1. B20 chromium monosilicide, no spin: r²SCAN formation energy -0.12 eV/atom; vs observed: CrSi (P213): formation enthalpy = -13.1 kcal/mol (298 K)
2. TbOF (No. 14): r2SCAN+rVV10 formation energy -4.27 eV/atom
3. W<sub>8</sub>Ti (No. 139): r²SCAN formation energy -0.06 eV/atom
4. selenium hexafluoride (No. 148): r2SCAN+rVV10 formation energy -1.80 eV/atom
5. Al<sub>2</sub>Pd<sub>5</sub>Ce (No. 139): r2SCAN+rVV10 formation energy -0.88 eV/atom
6. KEuMo2O8 (P-1): r²SCAN formation energy -2.50 eV/atom
7. Pr3Nb2N6 (I4/mmm): r²SCAN formation energy -1.48 eV/atom
8. AgLaO<sub>2</sub> (No. 166): r²SCAN formation energy -2.37 eV/atom
9. GaPt<sub>6</sub>Zr (No. 123): r²SCAN formation energy -0.81 eV/atom
10. Sn<sub>2</sub>Ni<sub>2</sub>TiSc (No. 160): r2SCAN+rVV10 formation energy -0.62 eV/atom
11. Cu<sub>3</sub>LaSe<sub>3</sub> (No. 162): HSE06 formation energy -1.00 eV/atom
12. Au<sub>2</sub>O<sub>7</sub>Se<sub>2</sub> (No. 32): rev-vdW-DF2 formation energy -0.49 eV/atom
13. TiGa<sub>2</sub>O<sub>5</sub> (No. 63): HSE06 formation energy -2.39 eV/atom
14. PdMgSr (No. 62): r²SCAN formation energy -0.54 eV/atom
15. AlGaTe<sub>3</sub> (No. 9): r²SCAN formation energy -0.48 eV/atom
16. MnCo<sub>3</sub>Na<sub>3</sub>O<sub>8</sub> (No. 166): r2SCAN+U formation energy -1.63 eV/atom